DFT results

PBEsol run on Ca2NCl (No. 166), point defect Ge_N, site fraction 1/7 finished: net μ_spin per cell = 1 μB, highest spin moment of any atom = 0.285 μB
PBEsol run on ordered Sc0.25Ga0.5Al0.25N (No. 111), point defect C_N, 6.25% C-doped finished: net μ_spin per cell = 1 μB, highest spin moment of any atom = 0.349 μB
PBEsol run on GeSi2N4 (No. 160), point defect C_N (site 1 of 4), site fraction 1/16 (remark: doubtful) finished: net μ_spin per cell = 0.471 μB, highest spin moment of any atom = 0.127 μB
LDA run on ordered Ge1.5Si1.5N4 (No. 6), point defect V_Ge^0 (site 1 of 3), 28-atom simulation cell (remark: doubtful) finished: net μ_spin per cell = 3.963 μB, highest spin moment of any atom = 0.360 μB